Simulation summary

O vacancy near the interface of orthorhombic HfO2(100) on amorphous SiO2, 0.3 Å into the orthorhombic HfO2 from interface 1, at a site bonded to 2 Hf + 1 Si by DFT-HSE06 (remark: one site in one model; this method missed its lab check; includes rebonding) -> vertical trap level above EV of orthorhombic HfO2 for charge 0 to -1 6.11 eV, lattice relaxation energy following the vertical 0 → -1 transition 1.07 eV, vertical trap level above EV of orthorhombic HfO2 for charge -1 to 0 3.14 eV, lattice relaxation energy following the vertical -1 → 0 transition 1.90 eV, ΔQ = (Σ mi ΔR_i²)^½ between charge states 0 and -1 6.4 amu^½ Å